DFT results

Q: What does optPBE-vdW give for ordered BeSn0.5Ge0.5PAs (#5)?
A: The cell volume per atom is 20.5 Å³ per atom.